DFT results

Be2CdHgS4 (I-4)
functional: DFT-PBEsol
remark: doubtful
c-axis lattice thermal conductivity at 300 K: 3.470 W/m·K

Ca2AuAl7 (P-4m2)
functional: AM05
remark: doubtful
electronic DOS in a window of about ±0.2 eV centered on the Fermi energy: 0.199 states/eV per atom

SrAg2Ga2 (I4/mmm)
functional: DFT-PBEsol
electronic DOS in a window of about ±0.2 eV centered on the Fermi energy: 0.505 states/eV per atom
G_VRH: 18.74 GPa
E_Hill: 51.21 GPa
C11: 106.8 GPa
C12: 19.47 GPa
C13: 62.93 GPa

InAl4As2Sb3 (Cm), -1% uniaxial strain along [010]
functional: CAM-B3LYP
theoretical smallest valence-to-conduction band gap at the same k-point: 4.335 eV

Pd7Co (Fm-3m)
functional: MACE-MPA-0 (machine-learned potential)
polycrystalline longitudinal sound velocity: 4.562 km/s
polycrystalline shear wave velocity: 2.305 km/s
Debye temperature from elastic constants: 311.6 K

antiperovskite La3AlC
functional: DFT-r2SCAN
electronic DOS in a window of about ±0.4 eV centered on the Fermi energy: 0.684 states/eV per atom

MgCd2Zn3S6 (Cm)
functional: MACE-MPA-0+D3(BJ) (machine-learned potential)
lowest Γ-point phonon frequency excluding acoustic modes (imaginary reported as negative): 44.03 1/cm

rhombohedral KNbO3 (R3m), +2% biaxial strain in the (11-20) plane, other dimensions held
functional: DFT-r2SCAN
strain energy: 8.582 meV per atom
mean in-plane stress σ∥ (positive = tensile): 4.908 GPa

VTaGe4 (C2/m)
functional: DFT-HSE06
atomic volume: 15 Å³ per atom

YCuNiP2 (I-4m2)
functional: BLYP
atomic volume: 16 Å³ per atom

CsF3 (R-3m)
functional: PET-MAD-S 1.6 (machine-learned potential)
remark: without LO-TO splitting
highest Γ-point phonon frequency: 462 1/cm

CaWS4 (I41/a)
functional: DFT-HSE06
theoretical smallest valence-to-conduction band gap at the same k-point: 1.741 eV